{"compound": "NiAu4Cu5", "space_group": "P4/mmm, #123", "system": "(110)-oriented surface, 6.2 Å slab", "method": "r²SCAN+rVV10", "electronic density of states near the Fermi level (within about 0.2 eV) [states/eV per atom]": 0.484}